DFT results

Calculations on (cyclopentadienyl)tris(dimethylamido)hafnium adsorbed on a full inhibitor layer of benzenethiol (bound by PhSH → C6H5S* + ½ H2; 5.4 per nm²) on clean Cu(111) surface (slab cell with a surface area of 1.48 nm²) with r2SCAN+rVV10 yield a d(Hf_mol···H_inh), shortest of 3.27 Å, a h(Hf) of the precursor above the uppermost heavy atom of the unperturbed layer of 4.1 Å and a Bader charge of the adsorbate of 0.01 e.